Calculated properties

Task: estimate the DFT (LDA) result for HP3-SiS₂.
Answer: lowest optical phonon at the zone centre (negative if imaginary) 118.7 cm⁻¹ and mean electronic relative permittivity 5.794

Task: estimate the DFT-PBEsol result for SnGeSiN4 (space group Cm).
Answer: lowest optical phonon at the zone centre (negative if imaginary) 99.86 cm⁻¹

Q: What does PBE+D3(BJ) give for rhombohedral ordered ScCl₁.₅Br₁.₅ (space group R3)?
A: The lowest optical phonon at the zone centre (negative if imaginary) is 62.13 cm⁻¹, the mean electronic relative permittivity is 3.803, the long-wavelength refractive index (mean over directions) is 1.950 and the birefringence (extraordinary less ordinary index) is -0.198.

Task: estimate the PET-MAD-S 1.6 (machine-learned potential) result for orthorhombic PtPdCl₈ (space group Imm2).
Answer: lowest optical phonon at the zone centre (negative if imaginary) 34.97 cm⁻¹

Q: What does SevenNet-l3i5 (machine-learned potential) give for YGa4AlN6 (space group Cm)?
A: The lowest optical phonon at the zone centre (negative if imaginary) is 131.0 cm⁻¹.

Q: What does DFT (LDA) give for cubic ZrCoSb (space group F-43m) (on the lattice of ZrCoBi)?
A: The lowest optical phonon at the zone centre (negative if imaginary) is 192.6 cm⁻¹.

Q: What does DFT-PBEsol give for a sheet of GeSSe?
A: The lowest optical phonon at the zone centre (negative if imaginary) is 127.2 cm⁻¹.

Q: What does PET-OMAD-S (machine-learned potential) give for rock-salt TiN (space group Fm-3m) (+1.5% uniaxial strain along [111], other dimensions held)?
A: The lowest optical phonon at the zone centre (negative if imaginary) is 516.9 cm⁻¹.

Q: What does DFT-PBEsol give for tetragonal ordered AlP₀.₅As₀.₅ (space group P-4m2) (+3.6% shear strain between [100] and [001])?
A: The lowest optical phonon at the zone centre (negative if imaginary) is 113.4 cm⁻¹.

Task: estimate the DFT-PBEsol result for hexagonal Tl₃ClBr₂ (space group P-6m2).
Answer: lowest optical phonon at the zone centre (negative if imaginary) 25.10 cm⁻¹

Task: estimate the PET-MAD-S 1.6 (machine-learned potential) result for trigonal ordered Cd₀.₅Zn₀.₅Se (space group P3m1) (at 6 GPa).
Answer: lowest optical phonon at the zone centre (negative if imaginary) 30.18 cm⁻¹

Q: What does PET-OMat-S (machine-learned potential) give for a two-dimensional (2D) nanosheet of Sn₂GeSe₆ (+1.5% biaxial strain in its plane)?
A: The lowest optical phonon at the zone centre (negative if imaginary) is 51.47 cm⁻¹.

Task: estimate the vdW-DF-cx result for C15 NaAu₂.
Answer: lowest optical phonon at the zone centre (negative if imaginary) 49.69 cm⁻¹

Task: estimate the SevenNet-l3i5 (machine-learned potential) result for tetragonal PNbS₄ (space group I-4).
Answer: lowest optical phonon at the zone centre (negative if imaginary) 69.76 cm⁻¹

Q: What does PET-OMat-S (machine-learned potential) give for tetragonal SrBeTiPb₂ (space group P4/nmm)?
A: The lowest optical phonon at the zone centre (negative if imaginary) is 43.74 cm⁻¹.

Task: estimate the SevenNet-0 (machine-learned potential) result for tetragonal IrCoAl₂ (space group P4/mmm).
Answer: lowest optical phonon at the zone centre (negative if imaginary) 111.8 cm⁻¹

Q: What does PBE+D3 give for trigonal InBNP (space group P3m1) (at 8 GPa)?
A: The lowest optical phonon at the zone centre (negative if imaginary) is 126.3 cm⁻¹.

Task: estimate the DFT (LDA) result for WZ AlAs (+0.75% uniaxial strain along [1-100]).
Answer: lowest optical phonon at the zone centre (negative if imaginary) 67.79 cm⁻¹, mean electronic relative permittivity 9.490 and long-wavelength refractive index (mean over directions) 3.080
Experiment gives unstrained AlAs (F-43m) a refractive index of 3.1 (at 676.6 nm). Experiment gives unstrained AlAs (zinc-blende, F-43m) an electronic permittivity of 8.2.

Task: estimate the DFT (r2SCAN) result for Cd3Hg2S3Se2 (space group R3m) (-1.5% biaxial strain in the (0001) plane, other dimensions held).
Answer: lowest optical phonon at the zone centre (negative if imaginary) 13.32 cm⁻¹

Task: estimate the DFT (r2SCAN) result for trigonal ordered Si₀.₅Ge₀.₅ (space group P-3m1) (-4.5% uniaxial strain along [0001]).
Answer: lowest optical phonon at the zone centre (negative if imaginary) 58.88 cm⁻¹

Task: estimate the DFT-PBEsol result for kalsilite (KAlSiO₄) (space group P6₃) (+2% biaxial strain in the (0001) plane) (remark: doubtful).
Answer: lowest optical phonon at the zone centre (negative if imaginary) 47.74 cm⁻¹

Task: estimate the PET-OMat-S (machine-learned potential) result for CdZnS2 (space group R3m) (-0.5% biaxial strain in the (10-10) plane).
Answer: lowest optical phonon at the zone centre (negative if imaginary) 53.74 cm⁻¹

Task: estimate the SevenNet-l3i5 (machine-learned potential) result for In3AlO6 (space group R3).
Answer: lowest optical phonon at the zone centre (negative if imaginary) 129.6 cm⁻¹

Q: What does SevenNet-0 (machine-learned potential) give for WCr2B3 (space group C2/m)?
A: The lowest optical phonon at the zone centre (negative if imaginary) is 95.69 cm⁻¹.

Task: estimate the rVV10 result for trigonal PtS₂ (space group P-3m1) (+1% biaxial strain in the (0001) plane).
Answer: lowest optical phonon at the zone centre (negative if imaginary) 270.0 cm⁻¹

Q: What does MACE-MPA-0 (machine-learned potential) give for monoclinic PtPdSi₂ (space group Cc)?
A: The lowest optical phonon at the zone centre (negative if imaginary) is 45.10 cm⁻¹.

Task: estimate the DFT-PBE result for tetragonal ordered Hf₀.₅Zr₀.₅O₂ (space group P-4m2) (+4.5% shear strain between [001] and [110]).
Answer: lowest optical phonon at the zone centre (negative if imaginary) 89.57 cm⁻¹

Q: What does EAM (force field) give for TiW (space group Cmmm) (+2% biaxial strain in the (001) plane)?
A: The lowest optical phonon at the zone centre (negative if imaginary) is 96.72 cm⁻¹.

Q: What does DFT-PBEsol give for SrTiO3 (space group P63/mmc)?
A: The lowest optical phonon at the zone centre (negative if imaginary) is -105.2 cm⁻¹.

Q: What does MS2 give for a two-dimensional (2D) nanosheet of MoS₂?
A: The lowest optical phonon at the zone centre (negative if imaginary) is 287.0 cm⁻¹.

Q: What does PET-MAD-S 1.6 (machine-learned potential) give for orthorhombic HfScW₂Mo₂ (space group Imm2)?
A: The lowest optical phonon at the zone centre (negative if imaginary) is 131.7 cm⁻¹.

Task: estimate the DFT-PBE result for hexagonal K₆ZnTe₄ (space group P6₃mc).
Answer: lowest optical phonon at the zone centre (negative if imaginary) 38.97 cm⁻¹, mean electronic relative permittivity 4.303 and long-wavelength refractive index (mean over directions) 2.074